crystal	space group	case	theory	work function [eV]
Hf2ZrFe9	R-3m	(10-17) surface	r²SCAN	3.97
VCr2C2	Cmcm	(130) surface	r²SCAN+rVV10	4.46
Sc2PS	R-3m	(10-14) surface	r²SCAN	3.20
Mn3Pd7	C2/m	(100) surface	r²SCAN	4.31
Ti4O5	I4/m	(130) surface	r²SCAN	2.15
SrIr4Bi12	Im-3	(110) surface	r²SCAN+rVV10	4.40
Nb6GeSb	Pm-3	(111) surface	r²SCAN	3.75
Co5Ga3	Cmmm	(221) surface	r²SCAN	4.70
Zr8N7	C2/m	(111) surface	r²SCAN	3.17
CaMg2Cu2	Cmmm	(131) surface	r²SCAN	3.42
Fe5Ni	Cmmm	(110) surface	r²SCAN	3.81
Hf2TiN	Immm	(001) surface	r²SCAN	3.42
LaMgNi8B2	P6/mmm	(11-20) surface, no spin	r²SCAN	3.93
YCo3	Cmcm	(001) surface	r²SCAN	2.77
SrPd6HgBi4	P-1	(11-1) surface	r²SCAN	3.89
Zr2Ti2C3	C2/m	(001) surface	r²SCAN	3.37
Ti2Ga	P63/mmc	(10-12) surface	r²SCAN	3.99
Hf6ON2	P-31m	(0001) surface	r²SCAN	4.44
Mo3N2	R-3m	(10-17) surface	GGA-PBEsol	4.29
SrAg8In4	I4/mmm	(001) surface	r²SCAN	4.01
Mg4In2N	I41/amd	(101) surface	r²SCAN	3.41
GdHg3	P63/mmc	(11-20) surface	r²SCAN	4.04
LaScPd2Ge2	P-3m1	(0001) surface	r²SCAN	1.84
LiIrGa2	Fm-3m	(111) surface	r²SCAN	3.56